DFT results

titanium niobium nitride (Ti$_6$NbN$_7$) (No. 166) / GFN1-xTB (tight binding) / volume per atom: 8.5 Å³/atom
calcium manganese oxide (CaMn$_4$O$_7$) (No. 15) / PBE+U / unit-cell edge length a: 14.16 angstrom / unit-cell edge length b: 10.04 angstrom / unit-cell edge length c: 5.434 angstrom / interaxial angle β in the conventional cell: 111.2 °
tungsten molybdenum sulfide (WMoS$_4$) (No. 160), (0001) in-plane biaxial strain of -1.2% / PBE+D3(BJ) / directionally averaged hole effective mass (harmonic mean): 0.717 m0 / energy relative to the unstrained structure: 4.752 meV/atom / average in-plane stress (σ$_{xx}$ + σ$_{yy}$)/2 (tensile > 0): -3.620 GPa
NbSSe, sheet / PET-OMat-S (machine-learned potential) / average in-plane Young's modulus Y$_{2D}$: 62.65 N/m
Mo$_3$TaS$_6$Se$_2$ (No. 6), (001) in-plane biaxial strain of +2% / PBE+D3(BJ) / volume per atom: 18.8 Å³/atom
tantalum niobium carbide (TaNb$_2$C$_3$) (No. 155), uniaxial ε_[0001] = +3%, ε$_⊥$ = 0 / PET-MAD-S 1.6 (machine-learned potential) / energy relative to the unstrained structure: 17.15 meV/atom / uniaxial tensile stress (negative in compression): 14.67 GPa
Si$_5$C$_3$Ge$_2$ (No. 156) / SevenNet-l3i5 (machine-learned potential) (remark: without LO-TO splitting) / highest Γ-point phonon frequency: 819 cm⁻¹
aluminum nitride (AlN) / WC / calculated band-gap energy: 4.12 eV [experiment: band gap = 6.2 eV (adamantine, 300 K)]
manganese rhodium nitride (Mn$_3$RhN) (No. 221), at a pressure of 12 GPa / DFT-LDA / volume per atom: 9.6 Å³/atom
tantalum niobium phosphide (TaNbP$_2$) (No. 44), (010) in-plane biaxial strain of -2.4% / r2SCAN meta-GGA / lowest optical-branch frequency at the BZ center (negative for an imaginary mode): 169.2 cm⁻¹
hafnium platinum selenide (HfPtSe$_4$) (No. 10), ε_[001] = +0.5%, uniaxial / mBJ / calculated band-gap energy: 0.44 eV
TiHfGeSi$_3$ (No. 5), (001) in-plane biaxial strain of +1.2% / PW91 / DOS near E$_F$ (about ±0.2 eV): 0.352 states/eV per atom